Calculated properties

compound  symmetry  theory  result
BaIn2Rh2  C2/m  DFT-r2SCAN  E_f -0.5 eV/atom
PtIn3  Pnma  DFT-r2SCAN  interband part of Im ε(ω) at a photon energy of 0.5 eV 79; interband part of Im ε(ω) at a photon energy of 0.75 eV 48; interband part of Im ε(ω) at a photon energy of 1 eV 48; interband part of Im ε(ω) at a photon energy of 1.25 eV 55; interband part of Im ε(ω) at a photon energy of 1.5 eV 45; interband part of Im ε(ω) at a photon energy of 2 eV 28
In4La3Ni4  Immm  DFT-r2SCAN  minimum nickel–indium bond distance d_min 2.67 Å; minimum lanthanum–nickel bond distance d_min 3.06 Å
Br3CsZn  C2/m  r2SCAN+rVV10  stiffness matrix element C44 7.5 GPa; stiffness matrix element C55 7.3 GPa; stiffness matrix element C66 9.6 GPa; stiffness matrix element C15 0.8 GPa; stiffness matrix element C25 0.3 GPa; stiffness matrix element C35 0.6 GPa